Computed values

Ca4PdN2 (Cmcm), C on N's site, in the growth that favours it most by r²SCAN with HSE06 band edges → formation energy in the +3 charge state with the Fermi level at the valence band maximum 1.37 eV, formation energy in the +1 charge state with the Fermi level at the valence band maximum 2.02 eV, formation energy in the -1 charge state with the Fermi level at the valence band maximum 3.48 eV
B11 TiAu (P4/nmm), (100) surface, ending in TiAu over TiAu by r2SCAN → work function 3.73 eV